compound & system & theory & remark & quadrupole coupling eQVzz/h of ⁹¹Zr [MHz] \\
\hline
baddeleyite (zirconium dioxide) & F$_{O}$–Cl$_{O}$ center, charge +1, spin 1/2, on the O site with 3 Zr at a mean 2.09 Å and the O site with 3 Zr at a mean 2.09 Å, about C1 symmetry, nucleus: Zr with 5 O at 2.11 to 2.21 Å, 1 F at 2.30 Å and 1 Cl at 2.45 Å, with the most spin & PBEsol on HSE06 geometries & not checked against measurements & -41.7 \\